DFT results

formula, symmetry, system, theory, remark, result
tetragonal AgNi2AlO4, I-42m, lattice fixed to that of AgZn2AlO4, HSE06, -, largest spin moment on one atom 1.647 μB
tetragonal AgSc2AsSe2, I-4m2, "ε = +3% along [100], all other strain components zero", PBEsol, without LO-TO splitting, highest zone-center phonon frequency 257 cm-1
tetragonal PtIrSi, P4/nmm, -, PBEsol, -, "Drude plasma energy (mean over directions) 4.719 eV; Drude plasma energy (in the basal plane) 4.813 eV; Drude plasma energy (along c) 4.526 eV; resistivity times mean free path, ρλ (mean over directions) 11.55 10⁻¹⁶ Ω m²; resistivity times mean free path, ρλ (in the basal plane) 11.19 10⁻¹⁶ Ω m²; resistivity times mean free path, ρλ (along c) 12.35 10⁻¹⁶ Ω m²"
cubic BaSrAuP, F-43m, -, PET-MAD-S 1.6 (machine-learned potential), -, formation energy -1.0 eV/atom
cubic Cs2KIrBr6, Fm-3m, -, rev-vdW-DF2, -, volume 35 Å³/atom
tetragonal Zr2As, I4/mmm, -, PET-OMat-S (machine-learned potential), -, volume 20 Å³/atom
hexagonal Hf4AsGaN2, P-6m2, lattice fixed to that of Hf4AuGaN2, PBEsol, -, density of states within about 0.2 eV of the Fermi level 0.377 states/eV per atom
tetragonal CdZn3O4, P-4m2, -, MACE-MPA-0 (machine-learned potential), without LO-TO splitting, highest zone-center phonon frequency 510 cm-1
tetragonal MnFeZn4, P4/mmm, "ε = +1.6% along [100], all other strain components zero", vdW-DF, -, density of states within about 0.2 eV of the Fermi level 0.556 states/eV per atom; spin polarisation near the Fermi level -30.55 %; largest spin moment on one atom 3.133 μB
hexagonal BaSi2 (barium silicide), P63/mmc, -, r²SCAN, -, "resistivity times mean free path, ρλ (along c) 28.94 10⁻¹⁶ Ω m²"
monoclinic Rb2TeBr3Cl3, Cm, -, LDA, -, formation energy -1.4 eV/atom
rhombohedral AuGaO2, R-3m, -, MACE-MPA-0 (machine-learned potential), -, volume 13 Å³/atom
tetragonal LaLuZrGa2, I-4m2, -, r²SCAN, -, density of states within about 0.2 eV of the Fermi level 0.986 states/eV per atom
rhombohedral Hg2Cd3S4Se, R3m, (0001) in-plane biaxial strain of +2%, Stillinger-Weber (force field), without LO-TO splitting, highest zone-center phonon frequency 365 cm-1
trigonal BaSrAg2Zn2, P-3m1, -, PBEsol, -, lowest optical phonon at the zone centre (negative if imaginary) 62.14 cm⁻¹; resistivity from phonons at 300 K (in the basal plane) 15.61 μΩ cm; resistivity from phonons at 300 K (along c) 42.16 μΩ cm; electron-phonon coupling constant λ 0.353; electrons' mean free path at 300 K 9.166 nm
monoclinic MgSnO3 (magnesium metastannate), P21/m, -, MACE-MPA-0 (machine-learned potential), -, formation energy -2.2 eV/atom